DFT results

Task: estimate the MACE-MPA-0 (machine-learned potential) result for Mo5WPt2 (C2/m).
Answer: shear modulus (VRH average) 56.94 GPa, modulus of elasticity (Hill average) 156.7 GPa, maximum phonon frequency at Γ (simulation cell) 165.0 cm⁻¹, mixing energy relative to Mo₃Pt and W₃Pt in the P2/m structure 0.145 meV per atom, ν_H 0.376 and polycrystalline longitudinal sound velocity 4.533 km s⁻¹